According to r²SCAN with HSE06 band edges, AgInO₈W₂ in No. 13 has a p-type pinning energy E_pin(p) − E_VBM of 1.26 eV and an E_C − E_F at the n-type dopability limit of 1.18 eV.
According to r²SCAN with HSE06 band edges, Sc2TeO6 in P42/mnm has a p-type pinning energy E_pin(p) − E_VBM of 1.38 eV and an E_C − E_F at the n-type dopability limit of 1.00 eV.
According to r²SCAN with HSE06 band edges, Bi4Cu4S9 in Pnma (remark: only lower bounds) has a p-type pinning energy E_pin(p) − E_VBM of 0.08 eV and an E_C − E_F at the n-type dopability limit of 0.67 eV.
At the r²SCAN with HSE06 band edges level, Bi₁₂O₂₀Sn in No. 197 shows a p-type pinning energy E_pin(p) − E_VBM of 1.51 eV and an E_C − E_F at the n-type dopability limit of 0.95 eV.
At the r²SCAN+rVV10 with HSE06 band edges level, ordered Cd₀.₅Zn₀.₅Se in No. 115 shows a p-type pinning energy E_pin(p) − E_VBM of -0.31 eV and an E_C − E_F at the n-type dopability limit of -0.50 eV.
At the r²SCAN+rVV10 with HSE06 band edges level, Br₇Nb₃S in No. 156 shows a p-type pinning energy E_pin(p) − E_VBM of -0.05 eV and an E_C − E_F at the n-type dopability limit of -0.52 eV.
According to r²SCAN with HSE06 band edges, Cu₆S₈Se₄Sn₃Zn₃ in No. 8 has a p-type pinning energy E_pin(p) − E_VBM of 0.07 eV and an E_C − E_F at the n-type dopability limit of 0.39 eV.
According to r²SCAN with HSE06 band edges, N₃WY in No. 15 has a p-type pinning energy E_pin(p) − E_VBM of 1.38 eV and an E_C − E_F at the n-type dopability limit of -0.23 eV.
At the r²SCAN+rVV10 with HSE06 band edges level, GaS in No. 166 shows a p-type pinning energy E_pin(p) − E_VBM of -0.56 eV and an E_C − E_F at the n-type dopability limit of 0.00 eV.
According to r²SCAN with HSE06 band edges, BaN₂O₂Si₂ in No. 60 (remark: only lower bounds) has a p-type pinning energy E_pin(p) − E_VBM of 1.34 eV and an E_C − E_F at the n-type dopability limit of 0.50 eV.
At the r²SCAN with HSE06 band edges level, InAlN2 in Pmc21 shows a p-type pinning energy E_pin(p) − E_VBM of 0.06 eV and an E_C − E_F at the n-type dopability limit of -1.44 eV.
According to r²SCAN with HSE06 band edges, Dy(IO3)3 in P21/c (remark: only lower bounds) has a p-type pinning energy E_pin(p) − E_VBM of 1.21 eV.